1. CrNpCl6 (C2/m): r2SCAN+U+rVV10 shifted to the HSE06 gap index of refraction n for 589 nm light 1.37
2. OI-hafnium oxide, Nb$_{Hf}$, at the allowed chemical potentials that minimize its formation energy: r2SCAN with HSE06 band edges formation energy in the +1 charge state with the Fermi level at the valence band maximum -3.45 eV, formation energy in the 0 charge state with the Fermi level at the valence band maximum 0.56 eV, formation energy in the -1 charge state with the Fermi level at the valence band maximum 5.08 eV